Computed values

crystal & space group & system & method & remark & highest optical phonon frequency at Γ [cm⁻¹] \\
\hline
Ga$_4$BAs$_5$ & R3m, No. 160 & ε_[11$\bar{2}$0] = -0.5%, uniaxial & MACE-MPA-0 (machine-learned potential) & without LO-TO splitting & 425 \\
elpasolite K2LiScF6 & Fm-3m & - & DFT-PBEsol & without LO-TO splitting & 521 \\
lithium hexachlorohafnate & R$\bar{3}$, No. 148 & ε_[11$\bar{2}$0] = -1%, uniaxial & rVV10 & without LO-TO splitting & 319 \\
B3 beryllium monosulfide & - & at 4.5 GPa & DFT-PBEsol & without LO-TO splitting & 613 \\